Computed values

When the reactant complex of the gas-phase protolysis Sc(Me-amd)3 + N2H4 → Sc(Me-amd)2(NH2NH) + HMe-amd (singlet; HMe-amd: N,N'-dimethylacetamidine, Me-amd: N,N'-dimethylacetamidinate) is calculated with r2SCAN-D4//ωB97X-D3(BJ) (remark: not checked against measurements), the H − H(separated reactants) at 298 K is -60.3 kJ mol⁻¹. We ran ωB97M-V//ωB97X-D3(BJ) on the gas-phase complex formed between PtCl2(CO)2 and (CH3)2NNH2 before protolysis releases HCl and leaves Pt(CH3N(CH3)NH)Cl(CO)2 (in the singlet electronic state) (remark: not checked against measurements) and found that its H − H(separated reactants) at 298 K is -40.0 kJ mol⁻¹. When the post-reactive complex for Ti(CH<sub>3</sub>)Cl<sub>3</sub> + AlI<sub>3</sub> → Ti(CH<sub>3</sub>)Cl<sub>2</sub>I + AlClI<sub>2</sub> (ligand exchange, gas phase) (singlet) is calculated with PBE0-D3(BJ)//ωB97X-D3(BJ) (remark: not checked against measurements), the H − H(separated reactants) at 298 K is -64.0 kJ mol⁻¹. When the reactant complex (RC) for the ligand-exchange reaction TaH<sub>3</sub>(CH<sub>3</sub>O)<sub>2</sub> + BH<sub>3</sub> → TaH<sub>4</sub>(CH<sub>3</sub>O) + BH<sub>2</sub>OCH<sub>3</sub> in the gas phase (singlet) is calculated with PW6B95-D3(BJ)//ωB97X-D3(BJ) (remark: not checked against measurements), the H − H(separated reactants) at 298 K is -179.6 kJ mol⁻¹. We ran ωB97M-V//ωB97X-D3(BJ) on the pre-reaction complex of the gas-phase protonolysis Sb(N(CH<sub>3</sub>)<sub>2</sub>)3 + CH<sub>3</sub>OH → Sb(N(CH<sub>3</sub>)<sub>2</sub>)2(CH<sub>3</sub>O) + HN(CH<sub>3</sub>)<sub>2</sub> (singlet) (remark: not checked against measurements) and found that its H − H(separated reactants) at 298 K is -26.7 kJ mol⁻¹. When the reactant complex of the gas-phase insertion SiH(CH3)3 + GeH2 → CH3GeH2SiH(CH3)CH3 (singlet) is calculated with r2SCAN-D4//ωB97X-D3(BJ) (remark: not checked against measurements), the H − H(separated reactants) at 298 K is -70.1 kJ mol⁻¹. We ran PBE0-D3(BJ)//ωB97X-D3(BJ) on the encounter complex in the gas-phase protolytic reaction of Hf(OH)<sub>2</sub>Cl<sub>2</sub> with H<sub>2</sub>O yielding Hf(OH)<sub>3</sub>Cl and HCl (singlet) (remark: not checked against measurements) and found that its H − H(separated reactants) at 298 K is -58.4 kJ mol⁻¹. When the reactant complex (RC) for the ligand-exchange reaction AlH(C<sub>2</sub>H<sub>5</sub>)<sub>2</sub> + BH<sub>3</sub> → AlH<sub>2</sub>(C<sub>2</sub>H<sub>5</sub>) + BH<sub>2</sub>CH<sub>2</sub>CH<sub>3</sub> in the gas phase (singlet) is calculated with PW6B95-D3(BJ)//ωB97X-D3(BJ) (remark: not checked against measurements), the H − H(separated reactants) at 298 K is -184.5 kJ mol⁻¹. We ran PW6B95-D3(BJ)//ωB97X-D3(BJ) on the reactant-side complex (gas-phase oxidative addition, RhCl(CO)2 + Cl2 → RhCl3(CO)2) (in the singlet electronic state) (remark: not checked against measurements) and found that its H − H(separated reactants) at 298 K is -62.3 kJ mol⁻¹. When the product complex of the gas-phase ligand exchange Rh(acac)(cod) + AlI3 → Rh(cod)I + Al(acac)I2 (singlet; acac: acetylacetonate, cod: 1,5-cyclooctadiene) is calculated with r2SCAN-D4//ωB97X-D3(BJ) (remark: not checked against measurements), the H − H(separated reactants) at 298 K is -213.4 kJ mol⁻¹. We ran PBE0-D3(BJ)//ωB97X-D3(BJ) on the encounter complex in the gas-phase protolytic reaction of WCl<sub>3</sub>F<sub>2</sub> with HF yielding WCl<sub>2</sub>F<sub>3</sub> and HCl (doublet) (remark: not checked against measurements; strong spin-orbit coupling is left out) and found that its H − H(separated reactants) at 298 K is -41.4 kJ mol⁻¹. We ran ωB97M-V//ωB97X-D3(BJ) on the reactant-side complex (gas-phase oxidative addition, RuCl2(CO)2 + N2H4 → Ru(NH2)2Cl2(CO)2) (in the singlet electronic state) (remark: not checked against measurements) and found that its H − H(separated reactants) at 298 K is -172.3 kJ mol⁻¹. We ran PBE0-D3(BJ)//ωB97X-D3(BJ) on the reactant complex of the gas-phase abstraction Ru(cod)(CO)3 + OH → Ru(cyclo[CH2CH2CHCHCH2CHCHCH])(CO)3 + H2O (doublet; cod: 1,5-cyclooctadiene) (remark: not checked against measurements) and found that its H − H(separated reactants) at 298 K is -119.5 kJ mol⁻¹. When the reactant complex of the gas-phase abstraction Cu(P(CH3)3)Cp + O → Cu(P(CH2)(CH3)2)Cp + OH (triplet) is calculated with PBE0-D3(BJ)//ωB97X-D3(BJ) (remark: not checked against measurements), the H − H(separated reactants) at 298 K is -149.7 kJ mol⁻¹. We ran ωB97M-V//ωB97X-D3(BJ) on the post-reactive complex for Mo(CH<sub>3</sub>)F<sub>5</sub> + Al(CH<sub>3</sub>)<sub>3</sub> → Mo(CH<sub>3</sub>)<sub>2</sub>F<sub>4</sub> + Al(CH<sub>3</sub>)<sub>2</sub>F (ligand exchange, gas phase) (singlet) (remark: not checked against measurements) and found that its H − H(separated reactants) at 298 K is -237.8 kJ mol⁻¹. We ran PBE0-D3(BJ)//ωB97X-D3(BJ) on the reactant complex of the gas-phase silylation Cu(acac)2 + SiHCl3 → Cu(SiCl3)(acac) + Hacac (doublet; Hacac: acetylacetone (enol), acac: acetylacetonate) (remark: not checked against measurements) and found that its H − H(separated reactants) at 298 K is -26.1 kJ mol⁻¹. When the product complex of the gas-phase protolysis Ti(N(CH3)2)2Cl2 + N2H4 → Ti(N(CH3)2)(NH2NH)Cl2 + HN(CH3)2 (singlet) is calculated with PBE0-D3(BJ)//ωB97X-D3(BJ) (remark: not checked against measurements), the H − H(separated reactants) at 298 K is -73.1 kJ mol⁻¹. We ran ωB97M-V//ωB97X-D3(BJ) on the reactant complex of the gas-phase ligand exchange Cu(dmap)2 + SiH3N(CH3)2 → Cu(N(CH3)2)(dmap) + SiH3OCH(CH2N(CH3)2)(CH3) (doublet; dmap: 1-dimethylamino-2-propoxide) (remark: not checked against measurements) and found that its H − H(separated reactants) at 298 K is -32.4 kJ mol⁻¹. When the prereactive complex in the gas-phase abstraction reaction of RuH<sub>2</sub>(PF<sub>3</sub>)<sub>4</sub> with CH<sub>3</sub> forming RuH(PF<sub>3</sub>)<sub>4</sub> and CH<sub>4</sub> (doublet) is calculated with ωB97M-V//ωB97X-D3(BJ) (remark: not checked against measurements), the H − H(separated reactants) at 298 K is -3.7 kJ mol⁻¹. When the product complex of the gas-phase silylation Co(EtCp)2 + SiH4 → Co(EtCp)(SiH3) + EtCpH (doublet; EtCpH: 1-ethylcyclopentadiene) is calculated with PBE0-D3(BJ)//ωB97X-D3(BJ) (remark: not checked against measurements), the H − H(separated reactants) at 298 K is 33.6 kJ mol⁻¹. When the encounter complex in the gas-phase protolytic reaction of Sn(CH<sub>3</sub>)<sub>3</sub>F with HF yielding Sn(CH<sub>3</sub>)<sub>2</sub>F<sub>2</sub> and CH<sub>4</sub> (singlet) is calculated with PW6B95-D3(BJ)//ωB97X-D3(BJ) (remark: not checked against measurements), the H − H(separated reactants) at 298 K is -41.1 kJ mol⁻¹. We ran r2SCAN-D4//ωB97X-D3(BJ) on the reactant complex (RC) of the oxidative addition Pt(CH<sub>3</sub>)<sub>2</sub>(g) + HBr(g) → PtH(CH<sub>3</sub>)<sub>2</sub>Br(g) (singlet) (remark: not checked against measurements) and found that its H − H(separated reactants) at 298 K is -39.4 kJ mol⁻¹. When the product complex of the gas-phase ligand exchange Mo((CH3)3CN)2(N(CH3)2)2 + BH3 → MoH((CH3)3CN)2(N(CH3)2) + BH2N(CH3)2 (singlet) is calculated with PBE0-D3(BJ)//ωB97X-D3(BJ) (remark: not checked against measurements), the H − H(separated reactants) at 298 K is -216.0 kJ mol⁻¹. When an intermediate of the gas-phase ligand exchange Ni(CH2CHCH2)Cp + BCl3 → NiCpCl + BCl2CH2CHCH2 (singlet, with both the old and the new bonds) is calculated with r2SCAN-D4//ωB97X-D3(BJ) (remark: not checked against measurements), the H − H(separated reactants) at 298 K is -59.2 kJ mol⁻¹. We ran PW6B95-D3(BJ)//ωB97X-D3(BJ) on the product complex of the gas-phase reaction Ru(C2H5)Cp(CO)2 + Si(OH)3(Si(OH)3) → Ru(Si(OH)3)Cp(CO)2 + Si(OH)3(CH2CH3) (singlet; second reactant: a molecular model of an oxygen vacancy, which is an Si-Si bond; surface modeled: silica) (remark: not checked against measurements) and found that its H − H(separated reactants) at 298 K is -200.5 kJ mol⁻¹. We ran ωB97M-V//ωB97X-D3(BJ) on the post-reactive complex for HfF<sub>4</sub> + SiCl(CH<sub>3</sub>)<sub>3</sub> → HfClF<sub>3</sub> + SiF(CH<sub>3</sub>)<sub>3</sub> (ligand exchange, gas phase) (singlet) (remark: not checked against measurements) and found that its H − H(separated reactants) at 298 K is -81.8 kJ mol⁻¹. We ran PBE0-D3(BJ)//ωB97X-D3(BJ) on the encounter complex in the gas-phase protolytic reaction of In(CH<sub>3</sub>)<sub>2</sub>(OH) with H<sub>2</sub>O yielding In(CH<sub>3</sub>)(OH)<sub>2</sub> and CH<sub>4</sub> (singlet) (remark: not checked against measurements) and found that its H − H(separated reactants) at 298 K is -58.0 kJ mol⁻¹. When the prereactive complex in the gas-phase abstraction reaction of Ta(CH<sub>3</sub>)<sub>3</sub>Cl<sub>2</sub> with CH<sub>3</sub> forming Ta(CH<sub>2</sub>)(CH<sub>3</sub>)<sub>2</sub>Cl<sub>2</sub> and CH<sub>4</sub> (doublet) is calculated with PBE0-D3(BJ)//ωB97X-D3(BJ) (remark: not checked against measurements), the H − H(separated reactants) at 298 K is -0.3 kJ mol⁻¹. We ran r2SCAN-D4//ωB97X-D3(BJ) on an intermediate structure in the gas-phase conversion of RhCl(PF3) and GeH4 into RhH(GeH3)Cl(PF3) by oxidative addition (on the triplet surface, with both reactant-side and product-side bonds) (remark: not checked against measurements) and found that its H − H(separated reactants) at 298 K is -76.4 kJ mol⁻¹. We ran ωB97M-V//ωB97X-D3(BJ) on the post-reactive complex in the gas-phase abstraction reaction of MoOCl<sub>4</sub> with GeH<sub>3</sub> to give MoOCl<sub>3</sub> and GeH<sub>3</sub>Cl (doublet) (remark: not checked against measurements) and found that its H − H(separated reactants) at 298 K is -273.2 kJ mol⁻¹. When the reactant complex of the gas-phase abstraction Rh(MeCp)(chd) + NH2 → Rh(cyclo[C(CH2)CHCHCHCH])(chd) + NH3 (doublet; chd: 1,3-cyclohexadiene) is calculated with PW6B95-D3(BJ)//ωB97X-D3(BJ) (remark: not checked against measurements), the H − H(separated reactants) at 298 K is 0.0 kJ mol⁻¹. When the prereactive complex for Mo(CO)5(g) + SiH(OSiH3)3(g) → MoH(Si(OSiH3)3)(CO)5(g) (singlet; second reactant: a molecular model of a hydride; surface modeled: silica) is calculated with PW6B95-D3(BJ)//ωB97X-D3(BJ) (remark: not checked against measurements), the H − H(separated reactants) at 298 K is -86.7 kJ mol⁻¹.